Within HSE06 hybrid DFT, Pd substituting for Ca in CaGeO3 perovskite (Pnma) (1 in 8) is found to have a calculated largest energy gap near the Fermi level of 2.859 eV, a calculated electronic gap between occupied and empty levels of 2.859 eV, a total magnetization of the cell of 2 Bohr magnetons and a largest on-site spin moment of 1.396 Bohr magnetons.
A Fe atom occupying a Ga lattice site in Ga2In3As3Sb2 (F222) (substitution level 1/6) was studied in MACE-MPA-0 (machine-learned potential), where its substitution energy E_sub equals 1.5 eV.
Within HSE06 hybrid DFT, the AlZn2AgSc4(10-10) surface (R-3m) (5.5 Å slab) is found to have a N(E) within ~0.2 eV of EF of 0.644 states/eV per atom.
Cs4TeHI (I4mm) was studied in DFT (PBEsol), where its lowest q = 0 optical phonon frequency ν_opt (minus sign if imaginary) equals 25.22 cm^-1.
A neutral Zr-on-Sn antisite in SnRhZr6 (Pm-3) (32 atoms/cell) was studied in SCAN+rVV10, where its N(E) within ~0.4 eV of EF equals 1.159 states/eV per atom.
The (0 1 0) surface of NiAsS (nickel arsenide sulfide) (Pca21) (11.2 Å slab) was studied in HSE12s (remark: doubtful: a label or description may not fit the structure that was computed), where its work function φ equals 5.3 eV.
The (100) surface of MgPt5Pd2 (I4/mmm) (7.8 Å film) was studied in BEEF-vdW (remark: doubtful: it includes the strain energy of another functional's geometry), where its surface energy per unit area equals 1.7 J/m2.
Within r2SCAN meta-GGA, the GaZnCuIr(1 0 0) surface (I-4m2) (3.8 Å slab) is found to have a surface energy per unit area of 1.4 J/m2.